First-principles data

compound, space group, method, remark, result
Mg3HgO4, Cmmm, r²SCAN + spin-orbit coupling, "The undoped crystal's own electrons and holes change the coefficient by 10 μV/K or more up to 10¹⁸ per cm³ at 900 K, and the second set's often at heavier doping and lower temperature too. Those values hang on the gap, and on giving electrons and holes the same relaxation time. r2SCAN usually makes a gap too narrow. HSE06 gives these bands a gap of 2.09 eV", "undoped conductivity over relaxation time (a, 900 K) 0.0076 ×10¹⁸ per Ω m s; undoped conductivity over relaxation time (b, 900 K) 0.0049 ×10¹⁸ per Ω m s; undoped conductivity over relaxation time (c, 900 K) 0.0050 ×10¹⁸ per Ω m s"
PrPdP, P63/mmc, r²SCAN + spin-orbit coupling, "The undoped crystal's own electrons and holes change the coefficient by 10 μV/K or more up to 10²¹ per cm³ at 300 K, up to 10²¹ at 600 K and up to 10²¹ at 900 K, and the second set's often at heavier doping and lower temperature too. Those values, of which some even have their sign reversed, hang on the overlap, and on giving electrons and holes the same relaxation time. r2SCAN can close a real gap. In the DFT code and without spin-orbit coupling, HSE06 gives these bands no gap", "undoped conductivity over relaxation time (a, 300 K) 200 ×10¹⁸ per Ω m s; undoped conductivity over relaxation time (a, 600 K) 200 ×10¹⁸ per Ω m s; undoped conductivity over relaxation time (a, 900 K) 200 ×10¹⁸ per Ω m s; undoped conductivity over relaxation time (c, 300 K) 44 ×10¹⁸ per Ω m s; undoped conductivity over relaxation time (c, 600 K) 47 ×10¹⁸ per Ω m s; undoped conductivity over relaxation time (c, 900 K) 52 ×10¹⁸ per Ω m s"
Ba2SrBN3, P4/mmm, r²SCAN + spin-orbit coupling, "The undoped crystal's own electrons and holes change the coefficient by 10 μV/K or more up to 10¹⁸ per cm³ at 900 K, and the second set's often at heavier doping and lower temperature too. Those values hang on the gap, and on giving electrons and holes the same relaxation time. r2SCAN usually makes a gap too narrow. HSE06 gives these bands a gap of 1.80 eV", "undoped conductivity over relaxation time (a, 600 K) 0.00013 ×10¹⁸ per Ω m s; undoped conductivity over relaxation time (a, 900 K) 0.010 ×10¹⁸ per Ω m s; undoped conductivity over relaxation time (c, 600 K) 0.00016 ×10¹⁸ per Ω m s; undoped conductivity over relaxation time (c, 900 K) 0.012 ×10¹⁸ per Ω m s"
HgGa4P4Se, R3m, r²SCAN + spin-orbit coupling, "The undoped crystal's own electrons and holes change the coefficient by 10 μV/K or more up to 10¹⁸ per cm³ at 900 K, and the second set's often at heavier doping and lower temperature too. Those values hang on the gap, and on giving electrons and holes the same relaxation time. r2SCAN usually makes a gap too narrow. HSE06 gives these bands a gap of 1.53 eV", undoped conductivity over relaxation time (600 K) 7.8e-05 ×10¹⁸ per Ω m s; undoped conductivity over relaxation time (900 K) 0.0057 ×10¹⁸ per Ω m s